compound & symmetry & case & method & remark & result \\
\hline
NiAg₂Cu₅ & #47 & zinc replacing copper (next to 2 Ag and 10 Cu), substituted fraction x = 1/20 & GGA-PBEsol & - & mean density of states in a window of roughly ±0.4 eV centred on EF 0.434 states/eV per atom \\
(100) La₂Zn₂In surface & #127 & 10.8 Å thick & r²SCAN & - & computed VBM–CBM gap 0.00 eV \\
In₂GaP₂As & #164 & tin replacing arsenic, substituted fraction x = 1/4 & GGA-PBEsol & doubtful & ΔE_sub 0.23 eV \\
(001) NiAu surface & #129 & 20.8 Å thick & PBEsol+DMFT & - & computed VBM–CBM gap 0.00 eV \\
InAlPSb & P21/m & (001) surface, 9.7 Å film & HSE12+SOC & - & mean density of states in a window of roughly ±0.2 eV centred on EF 0.311 states/eV per atom \\
(010) RuNi₄ surface & #71 & 5.3 Å thick & PBEsol+DMFT & - & highest long-lived on-site d-electron moment in the paramagnetic (PM) phase 0.424 μB; largest instantaneous d-shell magnetic moment 1.643 μB; quasiparticle mass enhancement 1/Z 2.261 \\
SrCuTaS₄ & #11 & magnesium replacing copper, substituted fraction x = 1/4 & r²SCAN & - & total magnetic moment per cell 1 μB; maximum atom-resolved spin moment 0.303 μB \\
MgZn₃C₄N₈ & #166 & - & vdW-DF2 & - & electron effective mass m* 0.55 m0 \\
Sr3Ga8 & P-1 & neutral Ga vacancy (site 2 of 4), 44-atom cell & HSE & - & mean density of states in a window of roughly ±0.4 eV centred on EF 0.338 states/eV per atom \\
SrSi₇P₁₀ & #1 & tellurium replacing phosphorus (site 10 of 10), with 2.5% tellurium & HSE & - & computed largest spacing between adjacent energy levels near the Fermi level 1.233 eV; computed energy separation between the highest filled and lowest empty states 0.000 eV \\
Ca₂Cu₄Ga₃Si & #115 & - & PET-OMAD-S (machine-learned potential) & - & bulk modulus B 78 GPa \\
Cu2In3Ga & P-4m2 & neutral O interstitial, 24-atom cell, from the pure elements & r²SCAN & doubtful & defect formation energy -1.37 eV \\